Computed values

compound & system & method & remark & result \\
\hline
interstitial B in amorphous Ta₅₀C₂₅N₂₅ & relaxed from the largest voids, mean over sites & PBEsol on r2SCAN geometries & the same calculation in r2SCAN missed its lab check; a learned potential made the glass; single hops understate the barrier to diffusion & single-hop diffusion barrier, easiest hop 1.06 eV; transition-state solution energy for the easiest hop, relative to bulk boron 0.79 eV \\
dissociation of adsorbed NH₃ into adsorbed NH₂ and H on CO-precovered Mo(110) (12.5 CO per nm²) & 1.12 nm² cell & r2SCAN+rVV10//rev-vdW-DF2 & the same calculation in rev-vdW-DF2 missed its lab check on clean surfaces' barriers & Ea,rev (from separately adsorbed products) 1.51 eV \\